Calculated properties

α-GaN, complex of a native N interstitial and Mn replacing Ga (N_i–Mn_Ga), charge +1, spin 2, about Cs symmetry, nucleus: Ga with 4 N at 1.93 to 1.96 Å, 3.22 Å from the atom with the most spin, mean of 2 alike; PBEsol on HSE06 geometries (remark: a state with opposed spins is lower; not HSE06's ground state; the isotropic part lacks core polarization); A_iso(⁶⁹Ga): 20.9 MHz; Ga-69 dipolar hyperfine constant A_dip (A∥ = A_iso + 2A_dip): 1.38 MHz
amorphous Ga-Zn oxide (Ga:Zn = 1:2), O atom (of a hydroxyl; neighbours Zn at 1.96 Å (which has 4 O), Zn at 2.02 Å (4 O), Zn at 2.27 Å (4 O); H at 0.990 Å; 0.99 Å from the defect) at interstitial H (charge +1; as a hydroxyl; nearest metals Zn at 2.3 Å, Zn at 2.5 Å, Ga at 2.6 Å, Zn at 2.8 Å and Ga at 2.9 Å); LAK with a full core hole on r2SCAN geometries (remark: such values missed their lab check; a learned potential made the glass; includes a lasting rearrangement of the glass); O K-edge absorption onset shift relative to the same atom without the defect: 1.71 eV; O K-edge XAS centroid shift vs. the same atom in the defect-free structure: 0.58 eV
O vacancy near the interface of SiO2 on Si3N4 (model 2), z = 0.6 Å into a-SiO2 (z = 0 at interface 1), bonding neighbors: 2 Si; r2SCAN (remark: one site in one model; a metastable level in HSE06; the same calculation in HSE06 missed its lab check); (+2/+1) charge transition level above the a-Si3N4 VBM: 0.12 eV; (+1/0) charge transition level above the a-Si3N4 VBM: 0.08 eV
gaseous TiCl3(hfac), name: trichloro(hexafluoroacetylacetonato)titanium; binary-encounter-Bethe (BEB) theory on G0W0 levels//ωB97X-D3(BJ) (remark: not checked against measurements); electron-impact total ionization cross section (TICS) at 100 eV: 30.3 Å²; electron-impact total ionization cross section (TICS) at 200 eV: 25.9 Å²; electron-impact total ionization cross section (TICS) at 500 eV: 16.2 Å²; electron-impact total ionization cross section (TICS) at 1000 eV: 10.1 Å²
quartz (SiO2) (No. 154), complex of the Cu interstitial and Sn replacing Si (Cu_i–Sn_Si), charge +2, spin 1/2, about C1 symmetry, nucleus: O with 2 Si at 1.65 to 1.67 Å and 1 Cu at 2.22 Å, 2.22 Å from the atom with the most spin; HSE06; isotropic part of the ¹⁷O hyperfine tensor: -20.9 MHz; anisotropic ¹⁷O hyperfine coupling constant b (A∥ = a + 2b): -6.59 MHz; net spin within the atom's Voronoi cell: 0.032 electrons; net s-electron spin within the atom's projector augmented-wave sphere: 0.003 electrons; l = 1 component of the spin population in the atom's PAW sphere: 0.029 electrons
ZnF2(110) surface, ligand transfer F* + B(CH3)3 → CH3* + BF(CH3)2, which hands CH3 to a top Zn atom (originally bonded to 5 F), cell area 1.65 nm²; transition-state theory on rev-vdW-DF2//r2SCAN+rVV10 (remark: r2SCAN+rVV10 missed its lab check on barriers; the products lie above the transition state); log10 of the surface reaction rate constant in s⁻¹ at 150 °C, from the adsorbed state: 1.9; log10 of the surface reaction rate constant in s⁻¹ at 250 °C, from the adsorbed state: 3.9; log10 of the surface reaction rate constant in s⁻¹ at 350 °C, from the adsorbed state: 5.3
one Sc atom on a perfect GaSe monolayer without a substrate; rev-vdW-DF2 on r2SCAN+rVV10 geometries (remark: the same calculation in r2SCAN+rVV10 missed its lab check; may not be converged); energy at the penetration transition state, referenced to the free atom: -1.65 eV
amorphous In-Zn oxide (In:Zn = 2:1), O atom (neighbours In at 2.10 Å (which has 5 O), In at 2.11 Å (3 O), In at 2.29 Å (6 O); 2.41 Å from the defect) at an O vacancy (charge 0; the missing O was bonded to 4 In; nearest metals In at 1.7 Å, In at 2.4 Å, In at 2.5 Å, In at 2.8 Å and Zn at 3.7 Å); LAK on r2SCAN geometries (remark: such values missed their lab check; a learned potential made the glass; includes a lasting rearrangement of the glass); ¹⁷O quadrupole coupling C_Q (eQV_zz/h): 4.98 MHz; asymmetry parameter η of the electric field gradient tensor: 0.77